With RPBE//rev-vdW-DF2, we obtain for Nb3Cl8 (P-3m1) (remark: open d shells are described poorly without a U; only collinear orders in a small cell were searched) a total magnetic moment per formula unit of 0.00 μ_B and a maximum on-site magnetic moment of 0.24 μ_B.
Calculations on MoCl4 (P-31m) with r²SCAN+rVV10//rev-vdW-DF2 (remark: has imaginary modes; open d shells are described poorly without a U; only collinear orders in a small cell were searched) yield a total magnetic moment per formula unit of 0.00 μ_B and a maximum on-site magnetic moment of 1.19 μ_B.